r²SCAN+rVV10 gives fluorinated α-Al2O3(0001) (15.3 bridging F/nm²) after adsorption of 5.8 HF/nm² (1.37 nm² cell) (remark: a rebuilt layer, which a real surface needn't reach) a mean interatomic distance, prior to modification, along the Al–O back bonds that stay intact, for surface Al binding 1 added F of 1.919 Å and a ⟨d(Al–O)⟩ of the intact back bonds after modification for surface Al bonded to 1 of the added F atoms of 1.903 Å.